Computed values

gas-phase reaction Ta(NtBu)(NEtMe)3 → Ta(NtBu)(NHMe)(NEtMe)2 + C2H4 by ωB97M-V//PBE0-D3(BJ) (remark: not checked against measurements) => activation enthalpy at 298 K (one step) 278.2 kJ/mol, Gibbs energy of activation at 298 K and 1 bar (one step) 278 kJ/mol, Gibbs energy of activation at 500 K and 1 bar (one step) 278 kJ/mol, Gibbs energy of activation at 700 K and 1 bar (one step) 278 kJ/mol
silylation channel of the gas-phase SiH(CH3)3 + Si2H6 reaction leading to CH3SiH(CH3)SiH3 + SiH3CH3 by CCSD(T)//ωB97X-D3(BJ) (remark: not checked against measurements) => activation enthalpy at 298 K (from separated reactants, singlet path) 357.1 kJ/mol
gas-phase reaction Pb(OMe)4 → PbH(OMe)3 + HCHO by CCSD(T)//PBE0-D3(BJ) (remark: not checked against measurements) => activation enthalpy at 298 K (one step) 190.2 kJ/mol
gas-phase reaction Al(iPr)3 → AlH(iPr)2 + propene by ωB97M(2)//PBE0-D3(BJ) (remark: the same calculation in ωB97M-V missed its lab check) => activation enthalpy at 298 K (one step) 120.3 kJ/mol
Nb(CH3)3Cl2 + AlH3 → NbH(CH3)2Cl2 + AlH2(CH3) (gas-phase ligand exchange) by ωB97M-V//ωB97X-D3(BJ) (remark: not checked against measurements; the saddle lies below the separated products) => activation enthalpy at 298 K (from separated reactants, singlet path) -54.9 kJ/mol
reaction of Rh(CH2CHCH2)(CO)2 with CH3OH to form Rh(CH3O)(CO)2 and CH3CHCH2 in the gas phase by PW6B95-D3(BJ)//ωB97X-D3(BJ) (remark: the same calculation in ωB97M-V missed its lab check on activation energies; the saddle lies below the separated products) => activation enthalpy at 298 K (from separated reactants, singlet path) 61.7 kJ/mol
gas-phase oxidative addition RhCp + CH3OH → RhH(CH3O)Cp by ωB97M-V//ωB97X-D3(BJ) (remark: this method missed its lab check on activation energies) => activation enthalpy at 298 K (from separated reactants, triplet path) 49.9 kJ/mol
gas-phase reaction Mo(NMe2)4 + NH3 → Mo(NH2)(NMe2)3 + HNMe2 by r2SCAN-D4//PBE0-D3(BJ) (remark: not checked against measurements; the barrier from the reactants' complex may be much higher) => activation enthalpy at 298 K (one step, from separated reactants) 48.4 kJ/mol
silylation channel of the gas-phase TiCl4 + Si2Cl6 reaction leading to Ti(SiCl3)Cl3 + SiCl4 by r2SCAN-D4//ωB97X-D3(BJ) (remark: not checked against measurements) => activation enthalpy at 298 K (from separated reactants, singlet path) 222.0 kJ/mol
gas-phase reaction MoOCl4 + HF → MoOFCl3 + HCl by PBE0-D3(BJ) (remark: not checked against measurements; the barrier from the reactants' complex may be much higher) => activation enthalpy at 298 K (one step, from separated reactants) 26.5 kJ/mol, activation entropy at 298 K and 1 bar (one step, from separated reactants) -141 J/(mol K)
gas-phase reaction Zn(OtBu)2 + HF → ZnF(OtBu) + tBuOH by PBE0-D3(BJ) (remark: not checked against measurements; the saddle lies below the separated products; the reactants first form a complex; the barrier from the reactants' complex may be much higher) => activation enthalpy at 298 K (one step, from separated reactants) -54.7 kJ/mol, activation entropy at 298 K and 1 bar (one step, from separated reactants) -146 J/(mol K)
gas-phase reaction Mo(NMe2)6 + H2O → Mo(NMe2)5(OH) + HNMe2 by PBE0-D3(BJ) (remark: not checked against measurements; the barrier from the reactants' complex may be much higher) => activation enthalpy at 298 K (one step, from separated reactants) 189.6 kJ/mol, activation entropy at 298 K and 1 bar (one step, from separated reactants) -158 J/(mol K)